Simulation summary

At the r²SCAN level, grain-boundary diffusion of Hf along the (11-21)[1-100] symmetric tilt boundary of hcp Ru (remark: this method missed its lab check) shows an energy change on segregation from the lowest-energy site in bulk Ru (negative if energetically favourable) of -0.50 eV.